First-principles data

* dimolybdenum nitride (Mo$_2$N) [P$\bar{3}$1m]: LDA density of states within about 0.2 eV of the Fermi energy 0.630 states/eV per atom
* MgCu$_2$ [Fd$\bar{3}$m]: PBE+D3 density of states within about 0.2 eV of the Fermi energy 0.409 states/eV per atom
* Ti$_2$NbRu$_3$ [P4/mmm]: WC density of states within about 0.2 eV of the Fermi energy 0.547 states/eV per atom
* MoCrSi2 [P21]: r2SCAN density of states within about 0.2 eV of the Fermi energy 0.512 states/eV per atom, electron spin polarization in an energy window around E$_F$ 24.66 %
* hexagonal nickel(II) sulfide, +0.75% [1$\bar{1}$00] uniaxial strain: LDA density of states within about 0.2 eV of the Fermi energy 0.605 states/eV per atom, ⟨v$_F$⟩ 3.585 10⁵ m/s, strain energy 0.241 meV/atom, axial stress under uniaxial loading (tensile positive) 0.697 GPa
* SiSn [Pm$\bar{3}$m]: LDA density of states within about 0.2 eV of the Fermi energy 0.552 states/eV per atom, ⟨v$_F$⟩ 13.65 10⁵ m/s
* K4PtNi [R-3m], +2% uniaxial strain along [1-100], other dimensions held: PBEsol (remark: doubtful) density of states within about 0.2 eV of the Fermi energy 0.776 states/eV per atom, max. atomic spin moment m$_s$ 0.145 Bohr magnetons
* Ag$_3$Sb [Pmmn]: PBEsol density of states within about 0.2 eV of the Fermi energy 0.227 states/eV per atom
* Bi$_3$InN$_4$ [I4/mmm], at the lattice parameters of Y$_3$InN$_4$: PBE density of states within about 0.2 eV of the Fermi energy 0.088 states/eV per atom
* Y3Ag2HgMg3 [Amm2]: r2SCAN density of states within about 0.2 eV of the Fermi energy 0.971 states/eV per atom
* ZrTiN$_2$ [P4/mmm], (110) plane strained biaxially by +0.5%: PBE density of states within about 0.2 eV of the Fermi energy 0.413 states/eV per atom, ⟨v$_F$⟩ 7.357 10⁵ m/s, strain energy 1.060 meV/atom, mean in-plane stress (negative in compression) 2.984 GPa
* molybdenum mononitride (MoN) [I4/mmm]: r²SCAN+D3(BJ) density of states within about 0.2 eV of the Fermi energy 0.443 states/eV per atom, ⟨v$_F$⟩ 4.896 10⁵ m/s, relative total energy (P63mc phase taken as zero) 282.5 meV/atom
* HfTi3 [Imm2], +1.2% uniaxial strain along [100]: PBEsol density of states within about 0.2 eV of the Fermi energy 1.083 states/eV per atom, ⟨v$_F$⟩ 2.596 10⁵ m/s, strain energy 0.951 meV/atom, axial stress under uniaxial loading (tensile positive) 1.169 GPa
* HfNbSi$_4$ [F222]: PBE density of states within about 0.2 eV of the Fermi energy 0.228 states/eV per atom
* Li$_3$Cu$_3$PAs [P3m1], +2% [1$\bar{1}$00] uniaxial strain: PBEsol density of states within about 0.2 eV of the Fermi energy 0.060 states/eV per atom, strain energy 0.109 meV/atom, axial stress under uniaxial loading (tensile positive) 0.620 GPa
* lithium auride (LiAu) [P2/m]: PBE density of states within about 0.2 eV of the Fermi energy 0.278 states/eV per atom
* Sb [Pm-3m], at 6 GPa: WC density of states within about 0.2 eV of the Fermi energy 0.456 states/eV per atom, ⟨v$_F$⟩ 16.27 10⁵ m/s
* VReSTe$_3$ [P3m1], pressure: 3 GPa: PBE+D3(BJ) density of states within about 0.2 eV of the Fermi energy 0.652 states/eV per atom
* Pd$_3$Cu [I4/mmm]: r2SCAN density of states within about 0.2 eV of the Fermi energy 1.183 states/eV per atom, ⟨v$_F$⟩ 2.601 10⁵ m/s
* Fe$_6$AlAsN$_2$ [I$\bar{4}$2m]: PBEsol density of states within about 0.2 eV of the Fermi energy 0.657 states/eV per atom, electron spin polarization in an energy window around E$_F$ 18.31 %, max. atomic spin moment m$_s$ 1.379 Bohr magnetons
* Ni$_3$Zn$_3$Ge$_2$ [Pmm2], +2.25% shear, axes [001] and [010]: PBEsol density of states within about 0.2 eV of the Fermi energy 0.388 states/eV per atom, strain energy 0.988 meV/atom, shear stress 1.092 GPa
* D023 zirconium trialuminide [I4/mmm], pressure: 8 GPa: PBE density of states within about 0.2 eV of the Fermi energy 0.256 states/eV per atom
* WC-type niobium nitride: WC density of states within about 0.2 eV of the Fermi energy 0.117 states/eV per atom
* manganese phosphorus triselenide (MnPSe$_3$), 2D slab: PBEsol (remark: not the ground state) density of states within about 0.2 eV of the Fermi energy 0.419 states/eV per atom, electron spin polarization in an energy window around E$_F$ 61.18 %, max. atomic spin moment m$_s$ 3.906 Bohr magnetons
* tetragonal La2CoO4 [I4/mmm], +2% uniaxial strain along [100]: PW91 density of states within about 0.2 eV of the Fermi energy 0.433 states/eV per atom, electron spin polarization in an energy window around E$_F$ -65.65 %, max. atomic spin moment m$_s$ 1.853 Bohr magnetons [observed: unstrained La2CoO4 (phase not stated): ordered moment = 2.9 μB (single crystal, for Co, same in both magnetic phases, not corrected for zero-point reduction, neutron diffraction)]
* Cu$_6$InBi [Pmm2], (001) plane strained biaxially by +1.5%: LDA density of states within about 0.2 eV of the Fermi energy 0.271 states/eV per atom, strain energy 3.168 meV/atom, mean in-plane stress (negative in compression) 2.314 GPa
* MoWO$_5$ [I4mm]: vdW-DF-cx density of states within about 0.2 eV of the Fermi energy 0.400 states/eV per atom
* In$_3$AsSb$_2$ [I4/mmm], (001) plane strained biaxially by -1.5%: PBE (remark: doubtful: the k-mesh, or the interpolation on it, may be too coarse) density of states within about 0.2 eV of the Fermi energy 0.576 states/eV per atom
* WMoN$_2$ [Pmm2]: r²SCAN+SOC density of states within about 0.2 eV of the Fermi energy 0.517 states/eV per atom, ⟨v$_F$⟩ 5.345 10⁵ m/s
* ScSn$_3$As$_4$ [Pm$\bar{3}$m]: r2SCAN density of states within about 0.2 eV of the Fermi energy 0.247 states/eV per atom
* Nb$_3$Zn [Pmm2]: PBE density of states within about 0.2 eV of the Fermi energy 1.030 states/eV per atom, ⟨v$_F$⟩ 2.932 10⁵ m/s
* A-site-ordered BaLaMn$_2$O$_6$, ferromagnetically ordered: LDA density of states within about 0.2 eV of the Fermi energy 0.122 states/eV per atom, electron spin polarization in an energy window around E$_F$ 93.24 %, max. atomic spin moment m$_s$ 2.823 Bohr magnetons